Computed values

formula	space group	theory	result
InNbC2	No. 186	PET-OMAD-S (machine-learned potential)	elastic constant C44 38.47 GPa; Poisson's ratio (Hill average) 0.370; longitudinal speed of sound in a polycrystal 5.567 km/s; transverse speed of sound in a polycrystal 2.527 km/s; elastic Debye temperature 343.3 K
ZrWTaC3	No. 156	PET-OMAD-S (machine-learned potential)	elastic constant C44 210.6 GPa; Poisson's ratio (Hill average) 0.266; longitudinal speed of sound in a polycrystal 6.477 km/s; transverse speed of sound in a polycrystal 3.655 km/s; elastic Debye temperature 541.3 K
B2 NiGa	-	DFT-LDA	elastic constant C44 95.43 GPa; Poisson's ratio (Hill average) 0.384
Sn3STe2	No. 139	PET-MAD-S 1.6 (machine-learned potential)	elastic constant C44 8.97 GPa